Calculations on GeSi2N4 in P21/m, monoclinic (+3% shear strain between [010] and [100]) with PBE+D3(BJ) yield a hole effective mass (harmonic mean over directions) of 1.099 mₑ.
Calculations on PbLa2TiO6 in R-3, rhombohedral with MACE-MPA-0 (machine-learned potential) yield a Voigt–Reuss–Hill shear modulus of 39.17 GPa, a Young's modulus (Voigt–Reuss–Hill average) of 103.5 GPa, a C11 of 216.7 GPa, a C12 of 116.5 GPa, a C13 of 44.45 GPa and a C33 of 110.5 GPa.
Calculations on Fe3CoNi8 in P2/m, monoclinic (+3% biaxial strain in the (010) plane, other dimensions held) with r²SCAN yield a magnetic moment of 1.39 μB per atom.
Calculations on CdSnO3 (cadmium metastannate) in C2/m, monoclinic (+1.2% uniaxial strain along [010]) with TPSS (remark: doubtful) yield a hole effective mass (harmonic mean over directions) of 2.706 mₑ.
Calculations on K2TaVO6 in P4/mmm, tetragonal with PET-MAD-S 1.6 (machine-learned potential) yield a C44 of 113.0 GPa, a Poisson's ratio (Voigt–Reuss–Hill average) of 0.218, a longitudinal wave velocity of the polycrystalline aggregate of 7.964 km/s, an aggregate shear-wave velocity V_S of 4.780 km/s and a Debye characteristic temperature from elastic data of 689.7 K.
With rigid-ion Morse (force field), we obtain for Ba2CaTi3O9 in Amm2, orthorhombic (remark: doubtful) a mean atomic volume of 12.4 Å³ per atom.
With LDA+U+SOC, we obtain for half-Heusler TiCoSb in F-43m (at 4 GPa) a calculated band gap of 0.98 eV.
With GGA-PBEsol, we obtain for rutile ruthenia (+2.4% biaxial strain in the (001) plane) a (001) out-of-plane strain of -1.902 %.
With GGA-PBE, we obtain for HfTaN2 in P-6m2, hexagonal (remark: doubtful) a ⟨v_F⟩ of 4.820 10⁵ m/s.
Calculations on ReFePt2 in Pmmm, orthorhombic with GGA-PBEsol (remark: not the ground state) yield a density of states within about 0.4 eV of the Fermi energy of 1.078 states/eV per atom and a max. atomic spin moment m_s of 2.664 μ_B.
With GGA-PBEsol, we obtain for GaAlSb2 in P3m1 (-1% biaxial strain in the (10-10) plane) a total energy per atom referenced to zero strain of 1.959 meV atom⁻¹ and an average in-plane normal stress (+ tensile, − compressive) of -1.099 GPa.
Calculations on ordered Hf0.2Zr0.4Ti0.4N in R-3m, rhombohedral (-2.4% biaxial strain in the (0001) plane) with GGA-PBEsol yield a density of states within about 0.2 eV of the Fermi energy of 0.367 states/eV per atom, a total energy per atom referenced to zero strain of 20.17 meV atom⁻¹ and an average in-plane normal stress (+ tensile, − compressive) of -12.50 GPa.
With PBEsol+D3(BJ), we obtain for AgCuPdSn in R3m (at 3 GPa) a density of states within about 0.2 eV of the Fermi energy of 0.332 states/eV per atom.
Calculations on Na3WN3 in Cc, monoclinic with GGA-PBE yield a calculated direct gap E_g,dir of 1.782 eV.
With MACE-MPA-0 (machine-learned potential), we obtain for Cd4SbB3O10 in Cm (-1% biaxial strain in the (010) plane) a total energy per atom referenced to zero strain of 1.285 meV atom⁻¹ and an average in-plane normal stress (+ tensile, − compressive) of -1.641 GPa.
With SevenNet-l3i5 (machine-learned potential), we obtain for FeCoB2 in Pmn21 a mean atomic volume of 7.9 Å³ per atom.
Calculations on PdNi3Ge4 in Pm, monoclinic with DFT-LDA yield a density of states within about 0.2 eV of the Fermi energy of 0.321 states/eV per atom.
Calculations on ordered CsSn0.5Ge0.5Br1.5Cl1.5 in Pmmm, orthorhombic with HSE yield a calculated direct gap E_g,dir of 0.447 eV.
In experiments on unstrained TiO2 (anatase, I41/amd), the hole mass is 0.8 m_e (298 K). Calculations on TiO2 (titanium(IV) oxide) in P3221, trigonal (-1.6% uniaxial strain along [1-100]) with GGA-PBEsol (remark: doubtful) yield a hole effective mass (harmonic mean over directions) of 1.674 mₑ.
With WC, we obtain for ZnGe4S5 in I4/mmm, tetragonal (at 6 GPa) a calculated band gap of 0.00 eV.
With GGA-PBEsol, we obtain for Si5C3Ge2 in R3m a formation energy of 0.24 eV/atom.
Calculations on CsKO in F-43m, cubic (+1.6% biaxial strain in the (111) plane) with GGA-PBE yield a mean atomic volume of 27.3 Å³ per atom.
With GGA-PBE, we obtain for Ba2TiSnO6 in P4/mmm, tetragonal (-3% biaxial strain in the (110) plane) a (110) out-of-plane strain of 1.841 %.
Calculations on NbAg in R-3m, rhombohedral with GGA-PBE yield a mean atomic volume of 17.9 Å³ per atom.